Computed values

amorphous SrTiO₃ network, reaction Ti-O + NH3 → Ti-NH2 + H-O of one molecule with one Ti-O bond, for one 1.78 Å bond taken as typical, with O (coordinated to 1 Ti and 3 Sr, at 99°, 108° and 133° to the bond) displaced from the attacked Ti (4-fold coordinated by O) by PBE0-D3(BJ) on r2SCAN+rVV10 geometries (remark: a learned potential made the glass) -> calculated zone-center band gap of the bare supercell before adding the molecule 5.25 eV, calculated Γ-point band gap of the supercell in the pre-reaction complex 5.24 eV
loss of one F atom from adsorbed IrF₆ to the Ir(111) surface, leaving IrF₅* and F*, at a CO precoverage of 5.8 per nm², periodic surface cell of 1.03 square nanometres by harmonic transition-state theory on RPBE//rev-vdW-DF2 (remark: may be too fast, as any rise to the separated fragments isn't counted) -> log10(k_1/s⁻¹), forward step, T = 200 °C 11.4, log10(k_1/s⁻¹), forward step, T = 300 °C 11.7, log10(k_1/s⁻¹), forward step, T = 400 °C 11.8, base-10 logarithm of the reaction probability per incident gas molecule at 300 °C, if not blocked by the layer -3.5